Calculated properties

* Pd1 Pt1 Sr6 (Amm2, #38): r²SCAN+rVV10 centre-to-centre layer separation in the crystal 7.01 Å, d_min (interlayer, atom to atom) 4.32 Å
* Ni2 Rh1 Te3 (P21/m, #11): r²SCAN+rVV10 centre-to-centre layer separation in the crystal 6.58 Å, d_min (interlayer, atom to atom) 3.76 Å
* Ag1 Br6 O2 Os2 (Cm, #8): r²SCAN+rVV10 centre-to-centre layer separation in the crystal 6.20 Å, d_min (interlayer, atom to atom) 3.42 Å
* Nb1 Ni1 Te5 (Cmcm, #63): r²SCAN+rVV10 centre-to-centre layer separation in the crystal 6.69 Å, d_min (interlayer, atom to atom) 3.91 Å
* Ni1 Rh1 Sr6 (C2/m, #12): r²SCAN+rVV10 centre-to-centre layer separation in the crystal 6.36 Å, d_min (interlayer, atom to atom) 4.34 Å
* Br6 K1 Np1 (C2/m, #12): r²SCAN+rVV10 centre-to-centre layer separation in the crystal 5.52 Å, d_min (interlayer, atom to atom) 3.57 Å
* Ir1 Pd1 Sr6 (C2/m, #12): r²SCAN+rVV10 centre-to-centre layer separation in the crystal 6.36 Å, d_min (interlayer, atom to atom) 4.36 Å
* Br7 Po1 Sb3 (Cm, #8): r²SCAN+rVV10 centre-to-centre layer separation in the crystal 6.46 Å, d_min (interlayer, atom to atom) 3.57 Å
* Mn(AsF6)2 (P-1): r²SCAN+U+rVV10 centre-to-centre layer separation in the crystal 7.96 Å, d_min (interlayer, atom to atom) 2.84 Å
* C16H12Ag2N8 (P-1, #2): r²SCAN+rVV10 centre-to-centre layer separation in the crystal 3.92 Å, d_min (interlayer, atom to atom) 2.61 Å
* Ba4RhAu (C2/c): r²SCAN+rVV10 centre-to-centre layer separation in the crystal 8.89 Å, d_min (interlayer, atom to atom) 4.42 Å
* Cs2RbO (C2/m): r²SCAN+rVV10 centre-to-centre layer separation in the crystal 8.07 Å, d_min (interlayer, atom to atom) 4.91 Å
* C13H7CdNO5 (P-1, #2): r²SCAN+rVV10 centre-to-centre layer separation in the crystal 6.27 Å, d_min (interlayer, atom to atom) 2.14 Å
* C4H6CuO6 (P21/c, #14): r²SCAN+rVV10 centre-to-centre layer separation in the crystal 4.70 Å, d_min (interlayer, atom to atom) 1.58 Å
* Br2 F4 Ir1 Tl2 (C2/m, #12): r²SCAN+rVV10 centre-to-centre layer separation in the crystal 5.82 Å, d_min (interlayer, atom to atom) 3.27 Å
* Ag1 As2 Br1 (P3m1, #156): r²SCAN+rVV10 centre-to-centre layer separation in the crystal 8.13 Å, d_min (interlayer, atom to atom) 3.43 Å
* Ge1 Mg1 S3 (P21/c, #14): r²SCAN+rVV10 centre-to-centre layer separation in the crystal 8.52 Å, d_min (interlayer, atom to atom) 3.61 Å
* Ti2PS10 (P21212): r²SCAN+rVV10 centre-to-centre layer separation in the crystal 7.20 Å, d_min (interlayer, atom to atom) 3.21 Å
* HfTiS6 (Pm): r²SCAN+rVV10 centre-to-centre layer separation in the crystal 8.83 Å, d_min (interlayer, atom to atom) 3.62 Å
* Se6 Ta2 W1 (C2/m, #12): r²SCAN+rVV10 centre-to-centre layer separation in the crystal 6.47 Å, d_min (interlayer, atom to atom) 3.61 Å
* Ba6 Cu1 Rh2 (C2/m, #12): r²SCAN+rVV10 centre-to-centre layer separation in the crystal 7.24 Å, d_min (interlayer, atom to atom) 4.53 Å
* C8H4MnO4 (P2/c): r²SCAN+rVV10 centre-to-centre layer separation in the crystal 13.31 Å, d_min (interlayer, atom to atom) 1.96 Å
* Sr(HSeO3)2 (P-1): r²SCAN+rVV10 centre-to-centre layer separation in the crystal 7.23 Å, d_min (interlayer, atom to atom) 1.78 Å
* C7H7CeN2O8 (P-1, #2): r²SCAN+rVV10 centre-to-centre layer separation in the crystal 6.18 Å, d_min (interlayer, atom to atom) 1.70 Å
* Br6 In1 Pa1 (C2/m, #12): r²SCAN+rVV10 centre-to-centre layer separation in the crystal 5.60 Å, d_min (interlayer, atom to atom) 3.78 Å
* Br1 Cl1 F1 Sm1 (R3m, #160): r²SCAN+rVV10 centre-to-centre layer separation in the crystal 6.71 Å, d_min (interlayer, atom to atom) 3.80 Å
* Ta1 Te6 Ti2 (C2/m, #12): r²SCAN+rVV10 centre-to-centre layer separation in the crystal 6.73 Å, d_min (interlayer, atom to atom) 3.89 Å
* Hf1 Sb1 Se4 (C2/m, #12): r²SCAN+rVV10 centre-to-centre layer separation in the crystal 6.19 Å, d_min (interlayer, atom to atom) 3.66 Å
* LaTe2S (Cmcm): r²SCAN+rVV10 centre-to-centre layer separation in the crystal 12.63 Å, d_min (interlayer, atom to atom) 4.32 Å
* Ni1 Pd1 Te4 (P2/m, #10): r²SCAN+rVV10 centre-to-centre layer separation in the crystal 5.21 Å, d_min (interlayer, atom to atom) 3.38 Å
* As1 P3 (Pm, #6): r²SCAN+rVV10 centre-to-centre layer separation in the crystal 5.48 Å, d_min (interlayer, atom to atom) 3.40 Å
* C1 Y1 (C2/m, #12): r²SCAN+rVV10 centre-to-centre layer separation in the crystal 6.06 Å, d_min (interlayer, atom to atom) 3.85 Å